Formula	System	Method	Remark	E_surf (mean of both faces, relative to the crystal and free NH3 and H2O at 0 K) [J m-2]	Excess energy over the bulk monoclinic (P21/c) polymorph and free NH3 and H2O molecules at 0 K [meV per cation]	E(parent bulk) − E(monoclinic P21/c bulk) [meV per cation]	net energy cost per swap of 3 O in the bare film for 2 N, supplied by NH3 with loss of H2O (negative if downhill) [eV]	Vacuum-level difference ΔE_vac between the two sides (absolute value) [eV]
a free-standing (100) film of 6 cation layers cut from antipolar orthorhombic (Pbca) HfO2	indexed on a 10.0 × 5.2 × 5.0 Å cell, with 1 × (3 O replaced by 2 N) on each face per 26 Å² cell	r²SCAN on r²SCAN+rVV10 geometries	not checked against measurements	5.2	1466.9	44.1	5.070	0.00